Compound; Case; Method; Remark; ¹⁷O quadrupole coupling constant (C_Q) [MHz]
amorphous InGaZnO4 generated with a cooling rate of 270 K/ps; "O atom (bonded to 1 In and 2 Ga; 3.41 Å from the defect) at an O vacancy holding one H (charge +1; as H on metal; the missing O was bonded to 1 In, 1 Ga and 2 Zn; nearest metals Ga at 1.9 Å, Zn at 2.0 Å, In at 2.1 Å, Zn at 2.6 Å and Ga at 3.5 Å)"; LAK on r2SCAN geometries; "such values missed their lab check; a learned potential made the glass"; 4.81